DFT results

Pd₃Ba₄ [I-43d, #220] by r2SCAN meta-GGA → λ_dip (reflectance) 530 nm, dip reflectivity R_dip 34 %
CoK₂I₄ [P2₁/m, #11] by HSE06 hybrid DFT → maximum absolute local magnetic moment on Co (atomic-sphere integration) 2.60 μ_B